First-principles data

AgAu$_{3}$Al$_{2}$ (space group Amm2) was studied in r2SCAN, where its average volume per atom equals 16.5 Å^3/atom.
A sheet of SnGeSe2 (space group P21/c) (2 layers) was studied in rVV10, where its E$_{vac}$ − E$_{CBM}$ equals 3.67 eV.